{"formula": "As1 B5 Ga2 N6", "sg": "Cm", "case": "neutral nitrogen-site vacancy (V_N) (site 4 of 6), 42 atoms per supercell, pure elements as reference", "xc": "r2SCAN+D4", "remark": "doubtful: it includes the strain energy of another functional's geometry", "defect formation enthalpy ΔHf [eV]": 2.60}
{"formula": "Al2 C3 V5", "sg": "R-3m", "case": "neutral carbon self-interstitial (C_i), 40 atoms per supercell, pure elements as reference", "xc": "r2SCAN+D3(BJ)-ATM", "defect formation enthalpy ΔHf [eV]": 1.91}
{"formula": "ordered Ga0.5Al0.5As0.875Sb0.125", "sg": "Cm", "case": "neutral arsenic-site vacancy (V_As) (site 7 of 7), 32 atoms per supercell, pure elements as reference", "xc": "SCAN+rVV10", "remark": "doubtful: it includes the strain energy of another functional's geometry", "defect formation enthalpy ΔHf [eV]": 3.86}
{"formula": "ordered GaP0.125As0.875", "sg": "Pmm2", "case": "neutral gallium-site vacancy (V_Ga) (site 5 of 5), 32 atoms per supercell, pure elements as reference", "xc": "PET-OMAD-S (machine-learned potential)", "defect formation enthalpy ΔHf [eV]": 3.49}
{"formula": "ordered InP0.5Sb0.5", "sg": "P1", "case": "neutral antimony antisite on the indium site (Sb_In) (site 2 of 4), 32 atoms per supercell, pure elements as reference", "xc": "HSE", "remark": "doubtful: it includes the strain energy of another functional's geometry", "defect formation enthalpy ΔHf [eV]": 2.03}
{"formula": "W2VReS8", "sg": "Imm2", "case": "neutral H interstitial, 24-atom cell, from the pure elements", "xc": "r²SCAN", "remark": "doubtful: it includes the strain energy of another functional's geometry", "defect formation enthalpy ΔHf [eV]": 1.39}
{"formula": "Ga5NPAs3", "sg": "Cm", "case": "neutral H interstitial, 30-atom cell, from the pure elements", "xc": "GGA-PBEsol", "defect formation enthalpy ΔHf [eV]": -0.31}
{"formula": "Au2 Sn1 Ti1", "sg": "P4/mmm", "case": "neutral tin-site vacancy (V_Sn), 32 atoms per supercell, pure elements as reference", "xc": "PET-OMAD-S (machine-learned potential)", "defect formation enthalpy ΔHf [eV]": 1.90}
{"formula": "Ag2 Au3 In4", "sg": "P3m1", "case": "neutral indium antisite on the gold site (In_Au) (next to 4 Ag and 4 In), 36 atoms per supercell, pure elements as reference", "xc": "PET-MAD-S 1.6 (machine-learned potential)", "defect formation enthalpy ΔHf [eV]": 0.26}
{"formula": "Pt2GeSi", "sg": "Pmc21", "case": "neutral Pt vacancy (site 3 of 4), 32-atom cell, from the pure elements", "xc": "LDA", "remark": "doubtful: it includes the strain energy of another functional's geometry", "defect formation enthalpy ΔHf [eV]": 1.85}
{"formula": "C3 Hf2 N4 Zr5", "sg": "Cm", "case": "neutral zirconium-site vacancy (V_Zr) (site 2 of 5), 42 atoms per supercell, pure elements as reference", "xc": "r2SCAN+SOC", "remark": "doubtful: it includes the strain energy of another functional's geometry", "defect formation enthalpy ΔHf [eV]": 5.85}
{"formula": "Nb2Te3", "sg": "P21/m", "case": "neutral Te vacancy (5-fold site), 30-atom cell, Te-rich", "xc": "mBEEF", "remark": "doubtful: it includes the strain energy of another functional's geometry", "defect formation enthalpy ΔHf [eV]": 2.50}
{"formula": "Ge6 Os7 Sc4", "sg": "Im-3m", "case": "neutral scandium-site vacancy (V_Sc), 34 atoms per supercell, pure elements as reference", "xc": "GGA-PBEsol", "defect formation enthalpy ΔHf [eV]": 4.44}
{"formula": "Sr4MoVO8", "sg": "Cmmm", "case": "neutral O vacancy (next to 1 V), 28-atom cell, from the pure elements", "xc": "r²SCAN", "defect formation enthalpy ΔHf [eV]": 5.54}
{"formula": "Ti6GaSi", "sg": "P-6m2", "case": "neutral Ga-on-Ti antisite (site 1 of 2), 24-atom cell, from the pure elements", "xc": "GGA-PBEsol", "defect formation enthalpy ΔHf [eV]": -0.04}
{"formula": "Ru4 Ti5 W1", "sg": "P4/mmm", "case": "neutral titanium antisite on the tungsten site (Ti_W), 40 atoms per supercell, pure elements as reference", "xc": "r²SCAN", "defect formation enthalpy ΔHf [eV]": -0.18}
{"formula": "Sr3Mg2Au4Ga2", "sg": "P-3m1", "case": "neutral Au vacancy (4-fold site), 33-atom cell, from the pure elements", "xc": "HSE", "remark": "doubtful: it includes the strain energy of another functional's geometry", "defect formation enthalpy ΔHf [eV]": 1.46}
{"formula": "Sr2In", "sg": "I4/mmm", "case": "neutral Sr vacancy, 27-atom cell, In-rich", "xc": "AM05", "remark": "doubtful: it includes the strain energy of another functional's geometry", "defect formation enthalpy ΔHf [eV]": 1.49}
{"formula": "Hf4NbZn5", "sg": "P4/mmm", "case": "neutral Hf vacancy (next to 5 Hf, 1 Nb and 8 Zn), 40-atom cell, from the pure elements", "xc": "GGA-PBEsol", "defect formation enthalpy ΔHf [eV]": 1.93}
{"formula": "Co1 Fe2 Ni5", "sg": "Pbam", "case": "neutral nickel-site vacancy (V_Ni) (site 3 of 3), 32 atoms per supercell, pure elements as reference", "xc": "r²SCAN", "defect formation enthalpy ΔHf [eV]": 2.01}
{"formula": "Pd2 Si2 Zr1", "sg": "I4/mmm", "case": "neutral silicon-site vacancy (V_Si), 25 atoms per supercell, pure elements as reference", "xc": "HSE", "remark": "doubtful: it includes the strain energy of another functional's geometry", "defect formation enthalpy ΔHf [eV]": 2.31}
{"formula": "WMo14Al", "sg": "P4/mmm", "case": "neutral Mo vacancy (site 2 of 5), 32-atom cell, from the pure elements", "xc": "GGA-PBEsol", "defect formation enthalpy ΔHf [eV]": 3.48}
{"formula": "Al2 Ga1 Pt4 Y1", "sg": "R-3m", "case": "neutral yttrium-site vacancy (V_Y), 32 atoms per supercell, pure elements as reference", "xc": "HSE", "remark": "doubtful: it includes the strain energy of another functional's geometry", "defect formation enthalpy ΔHf [eV]": 5.79}
{"formula": "Ba1 Ca1 Mn1 Te3", "sg": "Cmcm", "case": "neutral calcium antisite on the barium site (Ca_Ba), 36 atoms per supercell, pure elements as reference", "xc": "r²SCAN", "remark": "not the ground state", "defect formation enthalpy ΔHf [eV]": 1.11}